CsCl-type TiOs (110)
functional: DFT (r2SCAN)
remark: on (110), nearest to Os
barrier to splitting adsorbed N2 in r2SCAN: 0.87 eV
transition-state energy for splitting N2 in r2SCAN: -0.63 eV